Calculated properties

formula  system  method  remark  reactant adsorption energy (negative if bound) [eV]  overall reaction energy ΔE (isolated reactants → isolated products) [eV]  pre-desorption reaction energy E_rxn (vs. separated reactants) [eV]  energy cost of releasing the product molecule from the surface into the gas phase [eV]
α-cristobalite SiO2(101) slab with 4.9 single Si–OH groups per square nanometer of surface  reaction O-Si(NMe2)3* + NH3 → O-Si(NH2)(NMe2)2* + HNMe2 (co-reactant's ligand exchange; following O-H* + Si(NMe2)4 → O-Si(NMe2)3* + HNMe2; the grafted Si is bonded to one O of the surface), 1.63 nm² cell  HSE06-D3(BJ)//r2SCAN+rVV10 with a CCSD(T) cluster correction  not checked against measurements  -0.59  -0.01  -0.54  0.53